crystal  system  theory  remark  total energy referenced to the rutile polymorph [meV per formula unit]
24-formula-unit anatase TiO₂ cell containing 2 Sc_Ti and 1 oxygen vacancy (V_O)  lowest arrangement found, stress-free  PBEsol  the same calculation in r2SCAN+rVV10 missed its lab check; these methods wrongly put other TiO2 phases below rutile  -67.5